{"formula": "a Si dangling bond (backed by three N) with Sb in place of the Si near the interface of Si3N4 on the polar faces of Al0.25Ga0.75N", "case": "5.1 Å into the amorphous Si3N4 from interface 2, the N face, (000-1), of Al0.25Ga0.75N against Si3N4", "xc": "hybrid DFT (HSE06)", "remark": "one site in one model; involves a charge at which the stack's own anions bond to each other; its depth differs with its charge; this method missed its lab check", "Et − Ev (+2/0), Al0.25Ga0.75N [eV]": 1.27}
{"formula": "substitutional N on the O site near the interface of Al2O3 on Al0.25Ga0.75N(0001)", "case": "a-Al2O3/Al0.25Ga0.75N(000-1) N-face, interface 2, 1.7 Å into the a-Al2O3, site bonded to 3 Al", "xc": "HISS", "remark": "one site in one model; includes a wider rearrangement of the stack; not converged with the cell's size; the same calculation in HSE06 missed its lab check", "Et − Ev (+3/+2), Al0.25Ga0.75N [eV]": 0.27, "Et − Ev (+2/0), Al0.25Ga0.75N [eV]": 1.16}
{"formula": "N dangling bond backed by two Al and one Ga, with the N replaced by Se, near the SiO2/polar Al0.25Ga0.75N interfaces", "case": "interface 2 (SiO2 on N-polar Al0.25Ga0.75N(000-1)), 1.0 Å into the Al0.25Ga0.75N", "xc": "hybrid DFT (HSE06)", "remark": "one site in one model; a metastable level; includes a wider rearrangement of the stack; its depth differs with its charge; this method missed its lab check", "Et − Ev (+2/+1), Al0.25Ga0.75N [eV]": 0.59}